First-principles data

compound & symmetry & case & theory & volume per atom [A^3/atom] \\
\hline
2H-WTe$_{2}$ & - & - & DFT (LDA) & 24 \\
stannite CuZn$_{2}$InS$_{4}$ & - & +1.6% uniaxial strain along [110] & DFT-PBEsol & 20 \\
Mg2Cd3S5 & R3m & - & DFT-PBEsol & 24 \\
WTiSiGe & #25 & - & PET-OMAD-S (machine-learned potential) & 15 \\